According to LAK on r²SCAN geometries, an O atom (bonded to 1 In, 1 Ga and 1 Zn; 3.29 Å from the defect) at interstitial H (charge -1; as a hydroxyl; nearest metals Zn at 2.6 Å, In at 2.7 Å, Ga at 2.7 Å, Zn at 2.8 Å and Ga at 2.9 Å) in low-density amorphous InGaZnO₄ (4.75 g/cm³) (remark: such values missed their lab check; a learned potential made the glass; metals trap two of the electrons, and in HSE06 such forms are almost never as stable as charge +1; includes a lasting rearrangement of the glass) has a nuclear quadrupole coupling constant C_Q of ¹⁷O of 4.62 MHz. At the HSE06 on r²SCAN geometries level, an O atom (bonded to 3 In and 1 Zn; 3.09 Å from the defect) at interstitial H (charge -1; as H on metal; nearest metals Zn at 1.8 Å, In at 2.0 Å, In at 2.1 Å, Zn at 3.2 Å and In at 3.3 Å) in amorphous 10:1:1 indium-gallium-zinc oxide (remark: such values missed their lab check; a learned potential made the glass; usually not the lowest form at this charge) shows a nuclear quadrupole coupling constant C_Q of ¹⁷O of -1.52 MHz.